compound	symmetry	theory	volume [Å³ per atom]
Ni3Mg2O8	C2/m, no. 12	r2SCAN+U	10
WNiRbCl6	Pmc21, no. 26	r2SCAN+U+rVV10	28